Simulation summary

Q: What does DFT (r2SCAN) give for ZnAl2SnN4 (space group I-4)?
A: The density ρ is 5.165 g/cm³, the nearest-neighbor distance averaged over all atoms is 1.932 angstrom, the cell parameter a is 4.574 angstrom, the c is 9.038 angstrom and the mean Al-site bond distance (CN = 4) is 1.890 angstrom.

Q: What does DFT (r2SCAN) give for Pt4SiGe3 (space group Cm)?
A: The density ρ is 12.45 g/cm³, the nearest-neighbor distance averaged over all atoms is 2.425 angstrom, the cell parameter a is 13.13 angstrom, the b is 3.853 angstrom, the c is 5.526 angstrom and the cell angle beta (conventional cell) is 101.6 degrees.

Task: estimate the DFT (r2SCAN) result for CsAgBr2 (space group P4/mmm).
Answer: density ρ 4.451 g/cm³, nearest-neighbor distance averaged over all atoms 3.330 angstrom, average distance between Ag and its 6 nearest neighbours 3.343 angstrom and average distance between Cs and its 6 nearest neighbours 3.343 angstrom

Task: estimate the hybrid DFT (HSE06) result for CsPSO2 (space group Immm).
Answer: density ρ 2.813 g/cm³, nearest-neighbor distance averaged over all atoms 1.992 angstrom, cell parameter a 7.079 angstrom, c 8.927 angstrom, ⟨dNN⟩ for S 2.132 angstrom and ⟨dNN⟩ for O 1.489 angstrom

Q: What does hybrid DFT (HSE06) give for PbZn2Te3 (space group Imm2)?
A: The density ρ is 5.816 g/cm³, the nearest-neighbor distance averaged over all atoms is 2.736 angstrom, the cell parameter a is 4.432 angstrom, the b is 14.13 angstrom, the c is 6.571 angstrom and the mean Pb-site bond distance (CN = 4) is 3.150 angstrom.

Task: estimate the DFT (r2SCAN) result for BaScIn2 (space group P4/mmm).
Answer: density ρ 5.833 g/cm³, nearest-neighbor distance averaged over all atoms 3.247 angstrom, cell parameter a 3.814 angstrom, c 8.059 angstrom and mean Sc-site bond distance (CN = 8) 3.113 angstrom

Task: estimate the DFT-PBEsol result for Au2SiS3 (space group Cc).
Answer: density ρ 6.887 g/cm³, nearest-neighbor distance averaged over all atoms 2.200 angstrom, cell parameter a 6.342 angstrom, b 12.44 angstrom, c 6.345 angstrom and cell angle beta (conventional cell) 92.84 degrees

Q: What does DFT (r2SCAN) give for NbRe3 (space group P42/mmc)?
A: The density ρ is 17.42 g/cm³, the nearest-neighbor distance averaged over all atoms is 2.559 angstrom, the cell parameter a is 5.028 angstrom, the c is 4.914 angstrom and the average distance from the Re site to the atoms in its nearest-neighbour shell is 2.865 angstrom.

Q: What does DFT (r2SCAN) give for La6Zn4AlIn (space group I4/mmm)?
A: The density ρ is 6.239 g/cm³, the nearest-neighbor distance averaged over all atoms is 3.270 angstrom, the cell parameter a is 5.317 angstrom, the c is 23.29 angstrom and the mean In-site bond distance (CN = 8) is 3.376 angstrom.

Task: estimate the DFT (r2SCAN) result for Ti2GeSi (space group Amm2).
Answer: density ρ 4.667 g/cm³, nearest-neighbor distance averaged over all atoms 2.592 angstrom, cell parameter a 6.393 angstrom, b 3.555 angstrom, c 6.152 angstrom and mean Ti-site bond distance (CN = 10) 2.910 angstrom

Task: estimate the DFT (r2SCAN) result for VCo3S4 (space group P-43m).
Answer: density ρ 4.459 g/cm³, nearest-neighbor distance averaged over all atoms 2.200 angstrom, cell parameter a 5.099 angstrom and mean S-site bond distance (CN = 4) 2.203 angstrom

Task: estimate the hybrid DFT (HSE06) result for CsAgHgSe2 (space group I-4m2).
Answer: density ρ 6.668 g/cm³, nearest-neighbor distance averaged over all atoms 2.971 angstrom, cell parameter a 4.470 angstrom, c 14.94 angstrom and mean Ag-site bond distance (CN = 4) 2.764 angstrom